Compound, Symmetry, System, Theory, Remark, Result
hexagonal GaN, -, "Be_Ga-Ca_Ga, spin magnetic moments of 1 and 0 μB in charge states +1 and 0, respectively", r²SCAN + one-dimensional multiphonon theory with HSE06 coupling, "one charge would lose its carrier to a band; other routes probably dominate; such values missed their lab check badly, and real capture can be far faster", "electron-capture cross section of the +1 charge state at 300 K, direct multiphonon process 4.4e-20 cm²"
tetragonal rutile SnO2, -, "Cu_Sn, spin magnetic moments of 3 and 2 μB in charge states 0 and -1, respectively", DD-r²SCAN + one-dimensional multiphonon theory with HSE06 coupling, "the spin is unsure; the carrier changes its orbital on the way; other routes probably dominate; such values missed their lab check badly, and real capture can be far faster", "electron-capture cross section of the 0 charge state at 300 K, direct multiphonon process 9.5e-24 cm²"
diamond cubic Si, Fd-3m, "Zn_Si-Co_i, spin magnetic moments of 0 and 1 μB in charge states +1 and 0, respectively", r²SCAN + one-dimensional multiphonon theory with HSE06 coupling, "the spin is unsure; may be a broken-symmetry spin state; the carrier changes its orbital on the way; one charge would lose its carrier to a band; from an extrapolated curve; such values missed their lab check badly, and real capture can be far faster", hole capture cross section by direct multiphonon emission at 300 K for the defect in charge state 0 6.1e-17 cm²